First-principles data

AgCuB2S4 in I-4; r2SCAN+rVV10; K0: 113 GPa